First-principles data

Compound  Symmetry  System  Method  Remark  Calculated smallest direct gap [eV]
ZnCuAgSiTe₄  No. 82  -  HSE06  -  1.001
CaOBr  No. 12  -  HSE06  -  5.051
ordered Sn₀.₁₂₅Ge₀.₁₂₅Si₀.₇₅  No. 25  under an applied pressure of 1 GPa  MVS  -  0.644
CdRbP  No. 187  constrained to the CsCdP lattice  v2-sregTM  doubtful: the gap is so narrow that the bands may be crossed or inverted  0.127